Compound & Symmetry & Case & Method & Remark & Result \\
\hline
NbRh intermetallic & P2₁/m, monoclinic & - & DFT (LDA) & - & DOS within ~0.2 eV of EF 0.757 states/eV per atom; average Fermi velocity 4.508 10⁵ m/s \\
YRhZn intermetallic & P6̄2m, hexagonal & (101̄0) face, 18.3 Å film & r2SCAN+rVV10 & - & DOS within ~0.2 eV of EF 0.468 states/eV per atom \\
barium hafnium phosphide (BaHfP₂) & R3̄m, rhombohedral & (112̄0) face, 7.8 Å film & HSE12 & - & calculated energy gap 1.06 eV \\
Ba3Nb2S7 & I4/mmm & neutral S vacancy (site 1 of 3), 24-atom cell, from the pure elements & r2SCAN+SOC & doubtful: it includes the strain energy of another functional's geometry & formation energy 2.82 eV \\
K2UO4 & I4/mmm & (001) surface, 6.6 Å film & DFT-PBEsol & - & electron affinity 1.95 eV \\
rubidium calcium chloride (RbCaCl₃) & P4/mbm, tetragonal & (101) face, 4.4 Å film & DFT-PBEsol & - & electron affinity 1.61 eV \\
yttrium molybdenum nitride (YMoN₃) & P2₁/m, monoclinic & (110) face, 11.9 Å film & DFT (LDA) & doubtful: it includes the strain energy of another functional's geometry & surface energy γ 1.18 J m⁻² \\
ordered GaTe₀.₅S₀.₅ & P3̄m1, trigonal & isolated sheet, 2 layers & HSE06+D3 & - & energy of cleavage 0.20 J m⁻² \\
Cd₂OS & Cmc2₁, orthorhombic & (110) face, 3.5 Å film & DFT-r2SCAN & - & electron affinity 3.88 eV \\
Pd₂CoNi₃Sn₈ intermetallic & P1, triclinic & - & DFT-HSE06 & - & volume 18.5 A^3/atom \\
Nb2FePd & P4/mmm & (110) surface, 6.0 Å film & DFT-PBEsol & - & calculated energy gap 0.00 eV \\
CeCo₂B₂C & I4/mmm, tetragonal & - & DFT-r2SCAN & - & calculated energy gap 0.00 eV \\
cadmium arsenide (CdAs₂) & I4₁22, tetragonal & Bi-for-Cd substitution, 1 in 8 & DFT-r2SCAN & - & substitution energy E_sub 1.60 eV \\
Zn₈S₄Se₃Te & Pmm2, orthorhombic & neutral Se vacancy (site 2 of 2), 32-atom cell, from the pure elements & DFT (LDA) & doubtful: it includes the strain energy of another functional's geometry & formation energy 3.85 eV \\
W3Se5Te & Cm & - & rev-vdW-DF2 & doubtful & me* 0.50 mₑ \\
palladium telluride (Pd₂₀Te₇) & R3̄, rhombohedral & S-for-Te substitution (12-fold site), 1 in 14 & DFT-HSE06 & doubtful: it includes the strain energy of another functional's geometry & substitution energy E_sub 1.70 eV \\